Computed values

r2SCAN+rVV10//rev-vdW-DF2 gives the reaction cyclo[CH(SiH)CHCHCHCH]* → cyclo[CH(Si)CHCHCHCH]* + H* on Co/Si-terminated CoSi2(110) (remark: not checked against measurements) a reaction energy at infinite separation of the adsorbed species of -0.02 eV.

rev-vdW-DF2 gives the reaction RuO(dmpd)* → RuO* + dmpd* on Ru(10-11) (dmpd: 2,4-dimethylpentadienyl) a Ru-C bond length in the transition state (breaking bond) of 2.30 angstrom, a ν_imag of the transition state (magnitude, slab frozen) of 128 cm-1, a q_Bader(ads) at the TS of -1.13 e and a ZPE(TS) − ZPE(reactant state) of -0.09 eV.

ωB97M(2)//PBE0-D3(BJ) gives the gas-phase reaction Se(OiPr)2 → Se(OH)(OiPr) + propene (remark: not checked against measurements) a reaction enthalpy ΔH_r at T = 298 K of 77.6 kJ/mol.

r2SCAN ΔSCF on r2SCAN+rVV10 geometries gives a surface O atom (bonded to Ga and In, and to O of the adsorbate; 2.3 Å below the adsorbate-free surface's top heavy atom) beside adsorbed atomic O on bare a-InGaZnO₄ surface (0.86 nm⁻² coverage) (remark: its lab check passed, but had no case like this; one small patch, and a learned potential made the glass; a bond of the surface opens) an initial-state term of ΔE_B(O 1s) relative to the substrate line of 1.84 eV.

HSE06 on r2SCAN geometries gives an O atom (bonded to 3 Ga; 3.34 Å from the defect) at an O vacancy (charge 0; the missing O was bonded to 3 Ga; nearest metals Ga at 1.5 Å, Ga at 1.6 Å, Ga at 2.5 Å, Ga at 3.3 Å and Ga at 3.3 Å) in amorphous Ga₂O₃ (remark: such values missed their lab check; a learned potential made the glass) a ¹⁷O C_Q of 5.81 MHz.

r2SCAN with semicore states gives an O atom (bonded to 3 In and 1 Ga at 1.90 to 2.32 Å) in amorphous oxide with a metal composition of In:Ga:Zn = 2:1:1 (undefected host, quenched structure no. 5) (remark: such values missed their lab check; a learned potential made the glass; the sign means little, as η is near 1) a ¹⁷O C_Q of 1.51 MHz.

RPBE//rev-vdW-DF2 predicts that the reaction AlClI* → AlCl* + I* on Al/Ni-terminated NiAl(110) has an activation energy from the adsorbed reactant of 0.38 eV.

PBEsol on r2SCAN+rVV10 geometries predicts that a free-standing (101) film of 8 cation layers cut from polar orthorhombic (Pca21) ZrO2 (polar axis c, with 1 × (O replaced by NH) on each face per 37 Å² cell) (remark: not checked against measurements) has a bulk energy difference ΔE, parent phase minus monoclinic (P21/c) phase of 52.3 meV per cation.